tetragonal MgY2Pd3Al4 [P-4m2, tetragonal] by LAK -> D(E) averaged from about 0.4 eV below to about 0.4 eV above EF 0.539 states/eV per atom
rhombohedral BaMgZn2 [R-3m, rhombohedral] by r2SCAN+SOC -> D(E) averaged from about 0.4 eV below to about 0.4 eV above EF 0.675 states/eV per atom
AlB2-type HfB2 [P6/mmm], Cr substituting for Hf, 25% Cr by DFT-HSE06 -> D(E) averaged from about 0.4 eV below to about 0.4 eV above EF 0.181 states/eV per atom
orthorhombic SrMgCu10 [Pmmm, orthorhombic], v_Cu[0] center (site 5 of 5), 24-atom simulation cell by r2SCAN+SOC -> D(E) averaged from about 0.4 eV below to about 0.4 eV above EF 0.321 states/eV per atom
tetragonal SrScSb [P4/nmm, tetragonal] by DFT-r2SCAN -> D(E) averaged from about 0.4 eV below to about 0.4 eV above EF 0.953 states/eV per atom
PbTiAlSnO6 [Pm] by DFT-HSE06 -> D(E) averaged from about 0.4 eV below to about 0.4 eV above EF 0.151 states/eV per atom
rhombohedral InGa3AsSb3 [R3m, rhombohedral], H_i[0] center, 32-atom simulation cell by r2SCAN+D4 -> D(E) averaged from about 0.4 eV below to about 0.4 eV above EF 0.112 states/eV per atom
TiTaSn4 [I4/mcm] by DFT (LDA) -> D(E) averaged from about 0.4 eV below to about 0.4 eV above EF 0.683 states/eV per atom
hexagonal Ba3ZrRu2O9 [P63/mmc, hexagonal], Mn_Ru center, site fraction 1/4 by DFT-r2SCAN (remark: doubtful: the cells may be in different spin or electronic states, so their differences needn't come from the stated change) -> D(E) averaged from about 0.4 eV below to about 0.4 eV above EF 0.252 states/eV per atom
La2Zn2In3 [P21/m], Al substituting for Zn, 1 in 8 by vdW-DF2 -> D(E) averaged from about 0.4 eV below to about 0.4 eV above EF 0.490 states/eV per atom
cubic ordered Hf0.5Ti0.5F3 [Fm-3m, cubic] by DFT-r2SCAN (remark: doubtful: the run may have ended in a false, metastable or unconverged electronic or spin state) -> D(E) averaged from about 0.4 eV below to about 0.4 eV above EF 0.474 states/eV per atom, largest local spin magnetic moment μ_spin 1.434 Bohr magnetons
monoclinic CdSc2In [C2/m, monoclinic] by DFT-PBEsol -> D(E) averaged from about 0.4 eV below to about 0.4 eV above EF 0.781 states/eV per atom, modulus of rigidity (Hill average) 33.36 GPa, VRH Young's modulus 87.36 GPa, Voigt-Reuss-Hill Poisson ratio ν_VRH 0.309, polycrystalline longitudinal sound velocity 4.430 km/s, transverse wave speed cT in a polycrystalline solid 2.328 km/s
orthorhombic TiWCoPt [Pmmm, orthorhombic] by DFT-PBEsol -> D(E) averaged from about 0.4 eV below to about 0.4 eV above EF 0.877 states/eV per atom
orthorhombic NbVO4 [Cmcm, orthorhombic] by DFT-r2SCAN (remark: doubtful) -> D(E) averaged from about 0.4 eV below to about 0.4 eV above EF 0.386 states/eV per atom
Zr3Pd4Ge2Si2 [C2/m], neutral Zr vacancy (6-fold site), 33-atom cell by DFT-HSE06 -> D(E) averaged from about 0.4 eV below to about 0.4 eV above EF 0.252 states/eV per atom
MgIrAgIn [F-43m] by r2SCAN+SOC -> D(E) averaged from about 0.4 eV below to about 0.4 eV above EF 0.394 states/eV per atom
orthorhombic Hf3Co6B3Si2Ge [Fmm2, orthorhombic] by TM -> D(E) averaged from about 0.4 eV below to about 0.4 eV above EF 0.475 states/eV per atom
tetragonal Au5AgSb [P4/mmm, tetragonal], v_Sb[0] center, 28-atom simulation cell by DFT-HSE06 -> D(E) averaged from about 0.4 eV below to about 0.4 eV above EF 0.311 states/eV per atom
orthorhombic Fe2Pt3Ni3 [Pmmm, orthorhombic], Pt_Fe[0] center, 32-atom simulation cell by DFT-r2SCAN -> D(E) averaged from about 0.4 eV below to about 0.4 eV above EF 0.658 states/eV per atom, spin polarisation near the Fermi level -54.38 %, total spin magnetic moment of the cell 37.95 Bohr magnetons, largest local spin magnetic moment μ_spin 3.431 Bohr magnetons
orthorhombic Ti5NbRu6 [Immm, orthorhombic], N_i[0] center, 24-atom simulation cell by HISS -> D(E) averaged from about 0.4 eV below to about 0.4 eV above EF 0.190 states/eV per atom
orthorhombic PtPd4Cu3 [Pmma, orthorhombic], v_Cu[0] center (site 1 of 3), 32-atom simulation cell by DFT-PBEsol -> D(E) averaged from about 0.4 eV below to about 0.4 eV above EF 1.000 states/eV per atom
Nb3B2 [P4/mbm], Mn substituting for Nb (12-fold site), 8.33% Mn by SOGGA -> D(E) averaged from about 0.4 eV below to about 0.4 eV above EF 0.355 states/eV per atom
tetragonal MoPd4 [I4/m, tetragonal], Mo_Pd[0] center, 30-atom simulation cell by DFT-PBEsol -> D(E) averaged from about 0.4 eV below to about 0.4 eV above EF 0.815 states/eV per atom
hexagonal Hf4InN3 [P63/mmc, hexagonal] by r2SCAN+D3(BJ)-ATM -> D(E) averaged from about 0.4 eV below to about 0.4 eV above EF 0.228 states/eV per atom
V3CrPt4 [I4/mmm] by DFT-PBEsol (remark: doubtful) -> D(E) averaged from about 0.4 eV below to about 0.4 eV above EF 0.854 states/eV per atom, spin polarisation near the Fermi level -0.72 %, largest local spin magnetic moment μ_spin 1.626 Bohr magnetons, ΔE_mix vs. P4/mmm VPt and P4/mmm CrPt -18.47 meV/atom
tetragonal TiPd2 [I4/mmm, tetragonal], Sb_Pd center, site fraction 1/18 by HISS -> D(E) averaged from about 0.4 eV below to about 0.4 eV above EF 0.301 states/eV per atom
Zr8Al2C3N3 [P-3m1], P substituting for C (site 1 of 2), 1 in 9 by DFT (LDA) -> D(E) averaged from about 0.4 eV below to about 0.4 eV above EF 0.312 states/eV per atom
tetragonal Sr2CaPt4Ga3 [P-4m2, tetragonal] by DFT-PBEsol -> D(E) averaged from about 0.4 eV below to about 0.4 eV above EF 0.472 states/eV per atom
trigonal NbW3Se6Te2 [P3m1, trigonal], Sb_Te center (site 1 of 2), site fraction 1/8 by DFT (LDA) -> D(E) averaged from about 0.4 eV below to about 0.4 eV above EF 0.371 states/eV per atom
trigonal ordered In0.5Ga0.5Te [P3m1, trigonal] by rev-vdW-DF2 -> D(E) averaged from about 0.4 eV below to about 0.4 eV above EF 0.048 states/eV per atom
MgTi4InN2 [P-6m2], O substituting for N, 1 in 8 by DFT-r2SCAN -> D(E) averaged from about 0.4 eV below to about 0.4 eV above EF 0.549 states/eV per atom
tetragonal Y2CoZn [P4/mmm, tetragonal] by SOGGA -> D(E) averaged from about 0.4 eV below to about 0.4 eV above EF 0.791 states/eV per atom, spin polarisation near the Fermi level -9.93 %, largest local spin magnetic moment μ_spin 0.887 Bohr magnetons